Calculated properties

Co₄CsGe₂P₂Th (space group P4/mmm) by r²SCAN => specific surface energy of the easiest face in its most favourable termination 0.18 J/m^2, Φ (lowest-energy face, lowest-energy termination) 2.11 eV
N₃SrTh₂ (space group P-3m1) by r²SCAN => specific surface energy of the easiest face in its most favourable termination 0.85 J/m^2, Φ (lowest-energy face, lowest-energy termination) 2.28 eV
Ba₂NO₇Ti₄ (space group I4/mmm) by r²SCAN => specific surface energy of the easiest face in its most favourable termination 0.47 J/m^2, Φ (lowest-energy face, lowest-energy termination) 1.02 eV
CsSc₄Se₆ (space group Pmm2) by r²SCAN => specific surface energy of the easiest face in its most favourable termination 0.19 J/m^2, Φ (lowest-energy face, lowest-energy termination) 0.80 eV
BaCuGeO (space group P4/nmm) by r2SCAN+rVV10 => specific surface energy of the easiest face in its most favourable termination 0.65 J/m^2, Φ (lowest-energy face, lowest-energy termination) 1.23 eV
Al₆B₂₄BaW₂₄ (space group P-42m) by r²SCAN => specific surface energy of the easiest face in its most favourable termination 0.20 J/m^2, Φ (lowest-energy face, lowest-energy termination) 2.20 eV
HLa₃N₄Th₂ (space group Immm) by r²SCAN => specific surface energy of the easiest face in its most favourable termination 0.79 J/m^2
As₇BaLa₆STh (space group P4/mmm) by r2SCAN+rVV10 => specific surface energy of the easiest face in its most favourable termination 0.41 J/m^2, Φ (lowest-energy face, lowest-energy termination) 1.85 eV
La₃N₆Nb₂ (space group I4/mmm) by r²SCAN => specific surface energy of the easiest face in its most favourable termination 1.26 J/m^2
IrPr₂Zr (space group P4/nmm), element: Ir by r²SCAN => specific surface energy of the easiest face in its most favourable termination 0.74 J/m^2, Φ (lowest-energy face, lowest-energy termination) 2.83 eV, Ir fraction of the lowest-energy surface in top view 0.00 %
BaCNNb (space group P4/nmm) by r²SCAN => specific surface energy of the easiest face in its most favourable termination 0.47 J/m^2, Φ (lowest-energy face, lowest-energy termination) 0.94 eV
BaCu₉Sc₂ (space group R-3m) by r²SCAN => specific surface energy of the easiest face in its most favourable termination 0.31 J/m^2
Co₂CsNaP₄S₄Zr₆ (space group R-3m) by r²SCAN => specific surface energy of the easiest face in its most favourable termination 0.36 J/m^2, Φ (lowest-energy face, lowest-energy termination) 1.85 eV
LaSScSi (space group Cmcm) by r²SCAN => specific surface energy of the easiest face in its most favourable termination 0.53 J/m^2, Φ (lowest-energy face, lowest-energy termination) 2.09 eV
CLa₂N₃Th₂ (space group R-3m) by r²SCAN => specific surface energy of the easiest face in its most favourable termination 0.84 J/m^2
Ba2PtCu2 (space group Immm) by r²SCAN => specific surface energy of the easiest face in its most favourable termination 0.32 J/m^2, Φ (lowest-energy face, lowest-energy termination) 2.09 eV
KLa₇Pt₂Rh₂Te₆ (space group P-3m1) by r2SCAN+rVV10 => specific surface energy of the easiest face in its most favourable termination 0.53 J/m^2, Φ (lowest-energy face, lowest-energy termination) 1.46 eV
AsKLa₄Te₄ (space group R-3m) by r²SCAN => specific surface energy of the easiest face in its most favourable termination 0.41 J/m^2, Φ (lowest-energy face, lowest-energy termination) 1.05 eV
BaLaY4O8 (space group Pmc21) by r²SCAN => specific surface energy of the easiest face in its most favourable termination 0.77 J/m^2, Φ (lowest-energy face, lowest-energy termination) 3.06 eV
AlGe₈ (space group C2/m), element: Al by r²SCAN => specific surface energy of the easiest face in its most favourable termination 0.56 J/m^2, Φ (lowest-energy face, lowest-energy termination) 3.57 eV, Al fraction of the lowest-energy surface in top view 45 %
CaTh2N3 (space group P-3m1) by r2SCAN+rVV10 => specific surface energy of the easiest face in its most favourable termination 1.08 J/m^2, Φ (lowest-energy face, lowest-energy termination) 2.46 eV
GaN₄Ti₈ (space group I4/m) by r²SCAN => specific surface energy of the easiest face in its most favourable termination 1.95 J/m^2, Φ (lowest-energy face, lowest-energy termination) 3.74 eV
Ac2GaN2 (space group Cmcm) by r²SCAN => specific surface energy of the easiest face in its most favourable termination 0.61 J/m^2, Φ (lowest-energy face, lowest-energy termination) 1.61 eV
As₃Ho₄Si₂ (space group P-3m1), element: Si by r²SCAN => specific surface energy of the easiest face in its most favourable termination 0.74 J/m^2, Φ (lowest-energy face, lowest-energy termination) 4.00 eV, Si fraction of the lowest-energy surface in top view 22 %